DFT results

Task: estimate the DFT-r2SCAN result for RuRh₇ (space group Fm3̄m).
Answer: mean atomic volume 13.7 Å^3/atom

Q: What does DFT-PBEsol give for Au₄AgSn₃ (space group Pmm2) ([001] axis strained uniaxially by -1%)?
A: The mean atomic volume is 21.7 Å^3/atom.